A neutral In vacancy (site 3 of 4) in In2AlN3 (Cm) (36-atom cell, from the pure elements) was studied in SevenNet-0 (machine-learned potential), where its formation energy E_f equals 5.39 eV.
Within PET-OMat-S (machine-learned potential), rhombohedral Ba₄Pd₄LiAg₃Zn₄ (R3m) is found to have a formation energy from the elements of -0.41 eV/atom.
The (010) facet of orthorhombic LuSeO₃Cl (Pnma) (10.2 Å thin film) was studied in DFT (PBEsol), where its CBM depth below vacuum equals 3.24 eV.
Within DFT-LDA, ZrTiCu2Si4 (P4mm) is found to have a computed band gap E_g of 0.00 eV.
cubic Au₃TaSe₄ (P4̄3m) was studied in HSE06 hybrid DFT, where its Hill shear modulus equals 16.73 GPa, its Hill Young's modulus E_H equals 42.57 GPa, its stiffness matrix element C11 equals 61.09 GPa, its stiffness matrix element C12 equals 16.14 GPa, its stiffness matrix element C44 equals 13.71 GPa and its Poisson's ratio ν_H in the Hill approximation equals 0.272.
A P substitutional on Se in orthorhombic BaLaCuS₂Se (Cmcm) (1 out of 6) was studied in r2SCAN+D3(BJ)-ATM, where its net magnetic moment of the simulation cell (spin only) equals 1 μ_B and its maximum atom-resolved spin moment equals 0.220 μ_B.
Within DFT (PBEsol), hexagonal Hf₄GaAsN₂ (P6̄m2) is found to have an average DOS within approximately ±0.4 eV of the Fermi level of 0.302 states/eV per atom.
The (100) facet of orthorhombic NbCoGe (Pnma) (9.4 Å thin film) was studied in r2SCAN meta-GGA, where its average DOS within approximately ±0.2 eV of the Fermi level equals 0.471 states/eV per atom.
antiperovskite Sr₃SnO (Pm3̄m) was studied in r2SCAN meta-GGA, where its formation energy from the elements equals -1.72 eV/atom.
Within HISS, the (100) facet of monoclinic BaMnAs₂O₈ (C2/m) (12.1 Å thin film) (remark: not the ground state) is found to have a maximum atom-resolved spin moment of 2.759 μ_B.
Within DFT (PBEsol), BaMgAl (P4/nmm) is found to have a volume per atom of 31.2 A^3/atom.
Within r2SCAN meta-GGA, monoclinic Hf₄TiCrC₄ (C2/m) is found to have an average DOS within approximately ±0.4 eV of the Fermi level of 0.553 states/eV per atom.